At the r²SCAN+U level, BaLaCrO4 in I4mm, #107 shows an ω_max of 734 cm⁻¹, a frequency of the highest longitudinal optical (LO) mode at the Γ point of 657 cm⁻¹, a first moment of the normalized phonon density of states of 292 cm⁻¹, a Debye characteristic temperature from the first moment of the phonon spectrum of 561 K, a widest gap in the phonon density of states of 10 cm⁻¹ and an E_ZPE of 54.3 meV per atom. According to r²SCAN + spin-orbit coupling, holes in Cd4Te3Se in P-43m (remark: The undoped crystal's own electrons and holes change the coefficient by 10 μV/K or more up to 10¹⁸ per cm³ at 900 K, and the second set's often at heavier doping and lower temperature too. Those values hang on the gap, and on giving electrons and holes the same relaxation time. r2SCAN usually makes a gap too narrow. HSE06 gives these bands a gap of 1.17 eV) has a Seebeck coefficient at 600 K and a carrier concentration of 1e+18 cm⁻³ of 575 μV K⁻¹, a Seebeck coefficient at 600 K and a carrier concentration of 1e+19 cm⁻³ of 378 μV K⁻¹, a Seebeck coefficient at 600 K and a carrier concentration of 1e+20 cm⁻³ of 192 μV K⁻¹ and a Seebeck coefficient at 600 K and a carrier concentration of 1e+21 cm⁻³ of 70 μV K⁻¹. According to DFT (r2SCAN), Cu2Nb8O21 in C2/m, #12 has a √⟨u²⟩ per Cartesian component for Cu at 0 K of 0.056 Å, a √⟨u²⟩ per Cartesian component for Nb at 0 K of 0.031 Å and a √⟨u²⟩ per Cartesian component for O at 0 K of 0.055 Å. According to r²SCAN+rVV10, MgCl2·2H2O in C2/m, #12 has an rms displacement of Mg along the a axis at 298 K of 0.138 Å, a u_rms(Mg) along b at 298 K of 0.117 Å, an rms thermal displacement of Mg atoms parallel to c at 298 K of 0.119 Å, an rms displacement of O along the a axis at 298 K of 0.190 Å, a u_rms(O) along b at 298 K of 0.117 Å and an rms thermal displacement of O atoms parallel to c at 298 K of 0.187 Å.